Crystal, System, Method, Remark, "E_rel (refs. bulk P42/mnm rutile and free H2O, 0 K) [meV per cation]", Bulk energy difference ΔE (parent crystal minus P42/mnm rutile) [meV per cation]
(100) slab in vacuum with 6 cation layers cleaved from bulk α-PbO2-type GeO2 (space group Pbcn), "indexed with a = 4.3 Å, b = 5.3 Å, c = 4.8 Å, coverage of 3 H2O per 25 Å² on each surface", PBEsol on r²SCAN+rVV10 geometries, not checked against measurements, -116.3, 98.0